Calculated properties

Within PET-MAD-S 1.6 (machine-learned potential), SnGe2Pb2 (space group Imm2) is found to have a V/N of 32.6 Å³ per atom. Lu2CrO6 (space group I-42m) was studied in r²SCAN (remark: without LO-TO splitting), where its highest-frequency Γ mode without LO–TO splitting equals 981 cm-1. Within r²SCAN, Pd2Cl5F3 (space group Cm) (-3.6% biaxial strain in the (001) plane, other dimensions held) is found to have a lowest optical phonon frequency at Γ (imaginary shown as negative) of 57.00 cm-1. Ni2CuIn (space group P4/mmm) was studied in GGA-PBEsol, where its ρ × λ (directional average) equals 15.55 10⁻¹⁶ Ω m², its product of resistivity and electron mean free path in the ab plane equals 19.80 10⁻¹⁶ Ω m², its ρ × λ parallel to the c axis equals 10.88 10⁻¹⁶ Ω m², its ν (Hill average) equals 0.312, its polycrystalline P-wave velocity equals 5.206 km s⁻¹ and its aggregate shear-wave velocity V_S equals 2.721 km s⁻¹. Mg2NiCu3 (space group R-3m) was studied in LAK, where its calculated E_g equals 0.00 eV. Within HSE, Hf2Ni2Sn (space group Cmmm) (remark: without LO-TO splitting) is found to have a highest-frequency Γ mode without LO–TO splitting of 259 cm-1. BaCu2Ga2 (space group I4/mmm) was studied in revTPSS, where its calculated E_g equals 0.00 eV. Within r²SCAN, paramontroseite VO2 (space group Pnma) (+3.6% shear strain between [001] and [100]) is found to have a DOS within ~0.4 eV of E_F of 0.415 states/eV per atom, a spin polarisation in the vicinity of the Fermi level of 99.93 %, a maximum atom-resolved spin moment of 0.924 μ_B, an E_strain of 2.116 meV atom⁻¹ and a tangential stress of 1.760 GPa.